DFT results

[r2SCAN+rVV10] HfRhNiZn (I-4m2): formation energy = -0.6 eV/atom
[DFT (PBEsol)] lanthanum cobalt silicide LaCoSi3 (I4mm, tetragonal), Sr_{La}, substitution level 1/5: density of states within about 0.4 eV of the Fermi level = 0.353 states/eV per atom